First-principles data

With DFT (PBEsol), we obtain for Ge4 Nb5 (#62) a computed band gap of 0.0 eV.